Calculations on lithium tetrachlorocuprate [Imma, no. 74] with r²SCAN+rVV10 (remark: the magnetic order is undecided) yield a magnetization M of 0.00 μB/atom.

With r²SCAN+rVV10, we obtain for Cs2Rb2PdTe2Cl2 [Cmmm, no. 65] a magnetization M of 0.00 μB/atom.

Calculations on Cs8K4LiAg5BiTa5Te24 [F222] with r²SCAN+rVV10 yield a magnetization M of 0.00 μB/atom.

Calculations on alpha-lithium gallium oxide with r2SCAN yield a magnetization M of 0.00 μB/atom.